When the (010) surface of orthorhombic ZnSnN2 in Pna21 is calculated with r2SCAN+rVV10, the depth of the valence band maximum below the vacuum level in semilocal DFT is 5.73 eV and the depth of the conduction band minimum below the vacuum level in semilocal DFT is 5.10 eV.
We ran HSE on AuLiI$_4$ in P2$_1$/c and found that its calculated minimum direct energy gap is 1.33 eV.
We ran r²SCAN on Fe$_2$W$_3$Si$_3$ in P6$_3$/mcm and found that its enthalpy of formation is -0.21 eV/atom.
When Ti4V7ReO28 in R3 is calculated with r²SCAN, the calculated band-gap energy is 0.16 eV.
We ran HSE on SbSe2 in C2/m and found that its calculated minimum direct energy gap is 1.13 eV.
We ran r²SCAN on Al$_{15}$Mg$_2$Ba$_2$ in R$\bar{3}$m and found that its atomic volume is 20.1 Å³/atom.
We ran r²SCAN on TaBa$_3$NaO$_6$ in R$\bar{3}$c and found that its atomic volume is 16.6 Å³/atom.
When ScBi$_3$S$_6$ in R$\bar{3}$ is calculated with r2SCAN+rVV10, the energy of the next band above the CBM at the same k-point, relative to the CBM is 0.52 eV, the smallest separation ΔE$_{min}$ to the next band for near-edge hole states is 0.00 eV, the minimum eigenvalue of the hole effective-mass tensor is 1.30 m₀, the m$_h$* along the heaviest direction is 1.41 m₀, the depth of the highest opposite-spin valence state below the valence band maximum is 0.00 eV and the vertical energy spacing from the valence band edge to the next band below is 0.15 eV.
We ran r2SCAN+rVV10 on In$_4$BaTe$_7$ in Pmn2$_1$ and found that its magnetic moment is 0.00 μ_B/atom.
We ran the study of doping limits (r2SCAN+rVV10, against HSE06's band edges) on Y$_2$CaTe$_4$ in P2/m and found that its E$_C$ − E$_F$ at the n-type doping limit is -0.46 eV, its p-type doping limit relative to the valence band maximum is 0.38 eV and its larger of the doping-limit offsets E$_C$ − E$_{lim}$(n) and E$_{lim}$(p) − E$_V$ is 0.38 eV.
When Ni$_5$La$_9$O$_{19}$ in Pmma is calculated with r²SCAN, the calculated band-gap energy is 0.00 eV.
We ran r2SCAN+rVV10 on full-Heusler BiTlLi$_2$ and found that its magnetic moment is 0.00 μ_B/atom.